Simulation summary

compound; system; functional; remark; result
bare Ru(0001); reaction GaMe3 → GaMe2* + Me* (dissociative adsorption), 1.01 nm² cell; r²SCAN+rVV10; not checked against measurements; reaction energy relative to the separated reactants, product at the best site found -2.55 eV
reaction Ni(Me-amd)2* → Ni(CH3NC(CH3)NCH2)(Me-amd)* + H* on Ni/Si-terminated NiSi(111); Me-amd: N,N'-dimethylacetamidinate; r²SCAN+rVV10//rev-vdW-DF2; this method puts whole depositions too far uphill; ΔE_r (each adsorbed species calculated separately) -1.19 eV
splitting of SiF₃CH₃* into CH₃* and SiF₃* on the tetragonal MoSi₂(112) surface with silicon as the outermost layer; -; optB88-vdW//rev-vdW-DF2; not checked against measurements; ΔE_r (each adsorbed species calculated separately) -0.83 eV
amorphous TiO2 with 4.1 OH per nm²; reaction Mo(CO)6 → Mo(CO)5* + CO, 1.46 nm² cell; r²SCAN+rVV10; "not checked against measurements; one patch of a glass that a learned potential made"; "energy change of reaction from isolated reactants to adsorbed products -0.02 eV; reaction energy between isolated reactants and isolated products 0.21 eV; ΔE_des (gaseous product) 0.23 eV"
a-Si₃N₄ with 4.3 NH₂/nm² and 4.3 NH/nm²; reaction NH2* + BuCCH → C6H9* + NH3 (BuCCH = 1-hexyne), 1.16 nm² surface unit cell; HSE06-D3(BJ)//r²SCAN+rVV10; "not checked against measurements; its edge-sharing tetrahedra may be unusually reactive; one patch of a glass that a learned potential made; the slab has a lower form"; "energy change of reaction from isolated reactants to adsorbed products -0.41 eV; reaction energy between isolated reactants and isolated products -0.06 eV; ΔE_des (gaseous product) 0.35 eV"
elementary step HCO* + * → CH* + O* on θ-CuAl₂(001) with Al termination; -; optB88-vdW//rev-vdW-DF2; not checked against measurements; ΔE_r (each adsorbed species calculated separately) -2.05 eV
(110) surface of molybdenum carrying 0.9 Br per nm² on the terrace; etch step *MoBr + *Br → MoBr2(g) (the Mo is an adatom, and takes Br from the terrace), surface unit cell of 1.12 nm²; RPBE//r²SCAN+rVV10; "not checked against measurements; the initial surface has a lower form"; ΔE_rxn with the product adsorbed in its lowest-energy form found 0.04 eV
dissociation of adsorbed RuH₂(PF₃)₂ into adsorbed RuH₂(PF₃) and PF₃ on the Al-terminated RuAl(100) surface; -; RPBE//rev-vdW-DF2; "this method puts whole depositions too far uphill; an adsorbate has partly split"; ΔE_r (each adsorbed species calculated separately) 0.14 eV